Calculated properties

According to SevenNet-l3i5 (machine-learned potential), ordered Ti₀.₅Zr₀.₅O₂ (#4) has an average volume per atom of 11.1 A^3/atom.
At the SevenNet-l3i5+D3(BJ) (machine-learned potential) level, a sheet of Ga3SeS2 (C2/m) (1 layer) shows an energy of cleavage of 0.30 J m⁻².
At the PBE+D3(BJ) level, a nanosheet of ordered PtSe₀.₂₅S₁.₇₅ (#156) (number of layers: 1) shows a formation energy from the elements of -0.32 eV per atom.
According to revTPSS, a mercury dopant on a thallium site (Hg_Tl) in lithium thallium telluride Li₃TlTe₃ (#221) (1-in-4 replacement) (remark: doubtful: the average over energy may be far from the value at the Fermi level itself, and can even change the other way) has a density of states within about 0.4 eV of the Fermi energy of 0.363 states/eV per atom.
According to GGA-PBE, the (010) surface of Ag2S (Cmcm) (3.7 Å film) has a mean NN distance of 2.397 angstrom, a slab thickness d between the centres of the outermost atoms of 2.680 angstrom and a shortest nearest-neighbor distance of 2.396 angstrom.
According to PET-OMAD-S (machine-learned potential), α-GeTe(11-20) surface (film thickness 12.5 Å) has an E_surf of 0.34 J m⁻².
At the GGA-PBE level, the (10-10) surface plane of Au-Cu-Sn compound AuCuSn₂ (#164) (film thickness 3.7 Å) shows a density of states within about 0.2 eV of the Fermi energy of 0.568 states/eV per atom.
At the PBE+D3(BJ) level, a bismuth dopant on a selenium site (Bi_Se) (site 2 of 4) in ordered W₀.₅Mo₀.₅Se₂ (#164) (1-in-24 replacement) shows an a-axis lattice constant of 3.281 angstrom, a length of lattice vector c of 25.78 angstrom, an average bond length at the dopant site (3 nearest neighbors) of 2.881 angstrom and a per-atom volume change ΔV/V0 of 1.121 %.
According to DFT-LDA, a lead dopant on a tin site (Pb_Sn) (next to 4 Sn) in ordered Si₀.₅Sn₀.₅ (#156) (1-in-12 replacement) has a substitutional energy of 0.39 eV.
At the GGA-PBEsol level, FeB-type NiY(001) surface (film thickness 13.5 Å) (remark: doubtful: the k-mesh, or the interpolation on it, may be too coarse) shows a density of states within about 0.2 eV of the Fermi energy of 0.686 states/eV per atom.
According to GGA-PBEsol, the copper indium scandium oxide Cu₂InScO₄ (#164) (remark: doubtful) has a direction-averaged hole mass mh (harmonic mean) of 1.849 m0.
At the rev-vdW-DF2 level, a neutral vacant sulfur site (Va_S) in PtSSe (#12) (simulation box of 36 atoms) shows a density of states within about 0.4 eV of the Fermi energy of 0.246 states/eV per atom.